Compound & Space group & System & Functional & Lowest optical-branch frequency at the BZ center (negative for an imaginary mode) [cm^-1] \\
\hline
magnesium germanium nitride & R3m, #160 & (0001)-plane biaxial strain: -0.8% & MACE-MPA-0+D3(BJ) (machine-learned potential) & 137.0 \\
VAlC$_2$ & P3m1, #156 & - & PET-OMat-S (machine-learned potential) & 128.7 \\